Calculated properties

Fe5Ni3Pt2 [R-3m] by MACE-MPA-0 (machine-learned potential) → formation energy 0.0 eV/atom
Pb2HfTiO6 [Amm2, no. 38] by RPBE (remark: doubtful: it includes the strain energy of another functional's geometry) → formation energy -2.2 eV/atom